Computed values

Crystal  Symmetry  System  Method  Theoretical band gap E$_g$ [eV]
CaAg$_2$GaS$_4$  I-42m, No. 121  in the SrAg$_2$GaS$_4$ lattice  HISS  0.00